First-principles data

LC-ωPBE-D3(BJ)/SMD//B3LYP-D4 run on aqueous Si-Cl bond hydrolysis in the halogen-etched Si model cluster Si(SiH₃)₃-Cl, in neat water with 6 additional explicit waters, direct route without adduct formation (remark: this method missed its lab check) finished: largest free energy barrier at 25 °C measured from the reactants or any preceding minimum = 31.1 kJ mol⁻¹, log₁₀(k_TST/s⁻¹) per bond (pure H₂O, 25 °C) = 7.4